DFT results

- SnGaHf4 (P4/mcc), 1:1 superlattice: LAK (remark: doubtful) refractive index at 193 nm 2.516
- YLuBiO2 (Cmme), 2 + 2 superlattice: DFT-PBEsol refractive index at 193 nm 1.416, extinction coefficient at 193 nm 1.524